| Crystal | Symmetry | System | Functional | Typical spacing from one nitrogen atom to the closest other nitrogen atom [Å] | Typical separation of N from its nearest Ru neighbour [Å] | Typical spacing from one ruthenium atom to the closest other ruthenium atom [Å] |
|---|---|---|---|---|---|---|
| Ru | P63/mmc | randomly placed interstitial N atoms, 12.0 per 100 lattice sites | GGA-PBEsol | 2.73 | 1.97 | 2.58 |